Computed values

Calculations on MgSnSiO5 in Amm2 (+2.4% uniaxial strain along [001]) with r²SCAN yield a longest Si–neighbour distance in the first coordination sphere of 1.948 Å and an average Poisson strain of -0.882 %.
Calculations on Pt3NiSi4 in Pm (-2% biaxial strain in the (001) plane) with PBE yield a longest Si–neighbour distance in the first coordination sphere of 2.687 Å and a lattice strain perpendicular to the (001) planes of 2.061 %.
With PBEsol, we obtain for monoclinic GeSi2C2Sn in Cm (-2% [001] uniaxial strain) a longest Si–neighbour distance in the first coordination sphere of 2.001 Å and an average Poisson strain of 0.758 %.
Calculations on SnSi3O8 in Pmm2 with PBE yield a longest Si–neighbour distance in the first coordination sphere of 1.948 Å.
With PBEsol, we obtain for In2Si2O7 in C2/m (-2.4% uniaxial strain along [100]) a longest Si–neighbour distance in the first coordination sphere of 1.648 Å and an average Poisson strain of 0.856 %.
Calculations on monoclinic GeSi5 in C2/m (-2% [010] uniaxial strain) with PBEsol yield a longest Si–neighbour distance in the first coordination sphere of 2.406 Å and an average Poisson strain of 0.431 %.
Calculations on monoclinic K6Si2O7 in P2_1/c (+1.6% [010] uniaxial strain) with r²SCAN yield a longest Si–neighbour distance in the first coordination sphere of 1.686 Å and an average Poisson strain of -0.555 %.
With r²SCAN, we obtain for monoclinic CuGaSiO4 in Cc ((001) plane strained biaxially by +0.5%) a longest Si–neighbour distance in the first coordination sphere of 1.691 Å and a lattice strain perpendicular to the (001) planes of -0.325 %.
With PBE, we obtain for monoclinic Ni4SiGe3 in Pm ((010) plane strained biaxially by +2.4%) a longest Si–neighbour distance in the first coordination sphere of 2.473 Å and a lattice strain perpendicular to the (010) planes of -3.720 %.
With r²SCAN, we obtain for orthorhombic Ru5NiGe3Si3 in Imm2 (+2.4% [010] uniaxial strain) a longest Si–neighbour distance in the first coordination sphere of 3.023 Å and an average Poisson strain of -0.852 %.
With PBEsol, we obtain for orthorhombic SiO2 in Pccn ((100) plane strained biaxially by +1.6%) a longest Si–neighbour distance in the first coordination sphere of 1.630 Å and a lattice strain perpendicular to the (100) planes of -1.479 %.
Calculations on orthorhombic Ni4GeSi in Pmc2_1 ((100) plane strained biaxially by -0.8%) with PBEsol yield a longest Si–neighbour distance in the first coordination sphere of 2.682 Å and a lattice strain perpendicular to the (100) planes of 0.780 %.
With PBE, we obtain for GeSiO4 in C2221 (+1% uniaxial strain along [001]) (remark: doubtful) a longest Si–neighbour distance in the first coordination sphere of 1.637 Å.
Calculations on orthorhombic ZrSi3O8 in Fmm2 ((100) plane strained biaxially by +1.5%) with r²SCAN yield a longest Si–neighbour distance in the first coordination sphere of 1.624 Å and a lattice strain perpendicular to the (100) planes of -1.510 %.
Calculations on Pd3Ni5Si8 in Pm (-3% biaxial strain in the (010) plane) with PBE yield a longest Si–neighbour distance in the first coordination sphere of 2.731 Å and a lattice strain perpendicular to the (010) planes of 4.029 %.
With LDA, we obtain for orthorhombic SiSn in Pmma (-2% [010] uniaxial strain) a longest Si–neighbour distance in the first coordination sphere of 2.559 Å and an average Poisson strain of 0.498 %.
With PBEsol, we obtain for monoclinic ScInSi2O7 in C2 ((010) plane strained biaxially by -1%) a longest Si–neighbour distance in the first coordination sphere of 1.645 Å and a lattice strain perpendicular to the (010) planes of 1.146 %.
With PBE, we obtain for orthorhombic PtSi (-1.6% [001] uniaxial strain) a longest Si–neighbour distance in the first coordination sphere of 2.902 Å and an average Poisson strain of 0.567 %.
With PBEsol, we obtain for orthorhombic Sc3Co2Si3 in Cmcm (at a pressure of 5 GPa) a longest Si–neighbour distance in the first coordination sphere of 2.970 Å and a relative volume change of -3.337 %.
With r²SCAN, we obtain for orthorhombic W3GeSi5 in Fmm2 (at a pressure of 12 GPa) a longest Si–neighbour distance in the first coordination sphere of 2.618 Å and a relative volume change of -4.687 %.
Calculations on beta-Y2Si2O7 in C2/m (-0.5% [001] uniaxial strain) with PBE yield a longest Si–neighbour distance in the first coordination sphere of 1.647 Å and an average Poisson strain of 0.166 %.
Calculations on orthorhombic TbNi4Si in Cmmm with PBE yield a longest Si–neighbour distance in the first coordination sphere of 2.406 Å.
Calculations on MnP-type NiSi in Pnma (-0.8% biaxial strain in the (001) plane) with PBEsol yield a longest Si–neighbour distance in the first coordination sphere of 2.638 Å and a lattice strain perpendicular to the (001) planes of 0.908 %.
Calculations on monoclinic ZrSi5N8 in Pm ((010) plane strained biaxially by +3%) with PBE yield a longest Si–neighbour distance in the first coordination sphere of 1.893 Å and a lattice strain perpendicular to the (010) planes of -1.151 %.
Calculations on orthorhombic Si2N2O in Cmc2_1 with PBEsol yield a longest Si–neighbour distance in the first coordination sphere of 1.734 Å.
Calculations on SiGe9 in Imm2 (-0.5% biaxial strain in the (100) plane) with PBEsol yield a longest Si–neighbour distance in the first coordination sphere of 2.421 Å and a lattice strain perpendicular to the (100) planes of 0.241 %.
With LDA, we obtain for WCrSi4 in Cmmm a longest Si–neighbour distance in the first coordination sphere of 2.589 Å.
Calculations on SnSi2O6 in C222 (-1.2% uniaxial strain along [010]) with PBEsol yield a longest Si–neighbour distance in the first coordination sphere of 1.623 Å and an average Poisson strain of 0.383 %.
Calculations on C54 TiSi2 in Fddd (+2% uniaxial strain along [001]) with PBE yield a longest Si–neighbour distance in the first coordination sphere of 2.796 Å and an average Poisson strain of -0.277 %.
Calculations on orthorhombic TaIrSi2 in Pmn2_1 ((001) plane strained biaxially by -3%) with PBE yield a longest Si–neighbour distance in the first coordination sphere of 2.796 Å and a lattice strain perpendicular to the (001) planes of 3.265 %.
Calculations on monoclinic GeSi3O8 in C2 (at a pressure of 16 GPa) with PBEsol yield a longest Si–neighbour distance in the first coordination sphere of 1.623 Å and a relative volume change of -31.31 %.
Calculations on monoclinic GeSi2N4 in Pm (+1% [010] uniaxial strain) with LDA yield a longest Si–neighbour distance in the first coordination sphere of 1.774 Å and an average Poisson strain of -0.201 %.